According to optB86b-vdW, AP-stacked bilayer PtSe2 along the sliding path from AbC AcB to AbC BaC (at -2% biaxial strain, sites lettered from the bottom, anions in capitals) (remark: not checked against measurements; sensitive to the choice of valence shells) has an energy of a shear domain wall (Frenkel-Kontorova model) of 0.851 eV/nm, an energy of a tensile domain wall (Frenkel-Kontorova model) of 1.461 eV/nm and a width of a tensile domain wall (Frenkel-Kontorova model) of 4.71 nm. According to r2SCAN, Cu solute in Nb4N3 in I4/mmm (rich limits set by the pure elements or spontaneous vacancies, ignoring other compounds) (remark: this method missed its lab check) has an equilibrium activation energy of diffusion by Nb vacancies, from its most stable site (Nb-rich) of 4.99 eV and an equilibrium activation energy of diffusion by Nb vacancies, from its most stable site (N-rich) of 3.36 eV. According to B2GP-PLYP-D3(BJ)//ωB97X-D3(BJ), the gas-phase dissociative electron attachment e⁻ + BCl3(OH2) → BCl3⁻ + H2O (remark: not checked against measurements) has a thermochemical threshold energy at 0 K of -0.30 eV. According to ωB97M-V//ωB97X-D3(BJ), electron-impact ion-pair formation from gas-phase RuI2(CO)3 producing RuI2(CO)2⁻ and CO⁺ (remark: not checked against measurements) has a thermochemical threshold energy at 0 K of 12.22 eV. At the RPBE level, O vacancy in the vicinity of the a-In3GaZn2O8/a-HfO2 interface (1.4 Å into the amorphous HfO2 from interface 2, total charge 0, reaction: the O vacancy + H2 → 2 H on its cations) (remark: one path at one site in one model; the H2 is bound to the site; not checked against measurements) shows an energy of the transition state relative to the neutral site alone and H2 in the gas of 1.54 eV and an energy of the final state relative to the neutral site alone and H2 in the gas of 0.44 eV. According to rev-vdW-DF2//r2SCAN+rVV10, the reaction H* + Cl* → HCl(g) (recombinative desorption) at the two atoms of one dimer (Ge-H and Sn-Cl) on otherwise clean germanium (001)-(2×1) surface (2.56 nm² cell) (remark: r2SCAN+rVV10 missed its lab check on barriers; the reference surface relaxed to a lower form) has an activation barrier of 1.35 eV, a reverse barrier (from the adsorbed products) of 0.10 eV and an overall barrier (largest rise from any state to a later one, desorption included) of 1.40 eV. At the r2SCAN level, the C–H complex (C_{Si}–H_{i}) in beta-Si3N4 (net spin 0 μB at charge +1 and 1 μB at charge 0) (remark: one charge is never the lowest (negative U); such energies were too low in their lab check) shows a vertical emission energy if radiative (electron capture at charge +1) of 1.72 eV, a vertical photoionization energy (electron release from charge 0) of 3.90 eV, a vertical emission energy if radiative (hole capture at charge 0) of 1.09 eV and a vertical photoionization energy (hole release from charge +1) of 3.27 eV. At the HSE06 ΔSCF on r2SCAN geometries level, a hydroxyl's O at an O vacancy holding two H (charge +2) in amorphous multicomponent oxide with In, Ga and Zn cations in a mole ratio of 1:1:4 (remark: a learned potential made the glass) shows a scatter (1σ) of the core-level O 1s binding-energy shift (over 4 sites) of 0.42 eV. According to HSE06, Ir on Si's site in 3C-SiC in F-43m has a highest stable charge of 1 e and a lowest stable charge of 0.00 e. At the r2SCAN-D4//ωB97X-D3(BJ) level, dissociative electron attachment to gas-phase BH(NH2) forming NH2⁻ and BH (remark: not checked against measurements) shows a thermochemical threshold energy at 0 K of 4.88 eV. At the optB88-vdW//rev-vdW-DF2 level, BN adsorbed on Si-terminated C54-TiSi2(111) (remark: the same calculation in rev-vdW-DF2 missed its lab check; the surface itself rearranges) shows a formation energy (against BH3(g), NH3(g) and H2(g)) of -0.97 eV. According to ωB97M-V//ωB97X-D3(BJ), SnBrI⁺ → SnBr⁺ + I (gas phase) (remark: not checked against measurements) has a dissociation energy at 0 K of 0.62 eV.